Simulation summary

With r2SCAN meta-GGA, we obtain for SrAlGeH [P3m1] a G<sub>Hill</sub> of 43.27 GPa, a polycrystalline Young's modulus (Hill) of 102.5 GPa, an elastic tensor component C<sub>11</sub> of 144.3 GPa, an elastic tensor component C<sub>12</sub> of 36.99 GPa and an elastic tensor component C<sub>13</sub> of 21.19 GPa. With PET-OMAD-S (machine-learned potential), we obtain for ZnCuTi<sub>2</sub>Si<sub>4</sub> [P-4m2] a G<sub>Hill</sub> of 82.89 GPa, a polycrystalline Young's modulus (Hill) of 204.6 GPa, an elastic tensor component C<sub>11</sub> of 227.4 GPa, an elastic tensor component C<sub>12</sub> of 109.8 GPa, an elastic tensor component C<sub>13</sub> of 79.29 GPa and an elastic tensor component C<sub>33</sub> of 179.3 GPa. Calculations on VMoN2 [Pmm2] with MACE-MPA-0 (machine-learned potential) yield a G<sub>Hill</sub> of 146.7 GPa, a polycrystalline Young's modulus (Hill) of 384.6 GPa, a Poisson's ratio ν<sub>H</sub> in the Hill approximation of 0.311, a longitudinal sound velocity v<sub>l</sub> (polycrystalline) of 8.308 km s⁻¹, a transverse wave speed c<sub>T</sub> in a polycrystalline solid of 4.355 km s⁻¹ and a θ<sub>D</sub> from elastic constants of 687.5 K. With PET-OMat-S (machine-learned potential), we obtain for SnSi<sub>9</sub> [I-4] a G<sub>Hill</sub> of 53.77 GPa, a polycrystalline Young's modulus (Hill) of 131.7 GPa, an elastic tensor component C<sub>11</sub> of 141.9 GPa, an elastic tensor component C<sub>12</sub> of 43.64 GPa, an elastic tensor component C<sub>13</sub> of 53.19 GPa and an elastic tensor component C<sub>33</sub> of 134.5 GPa.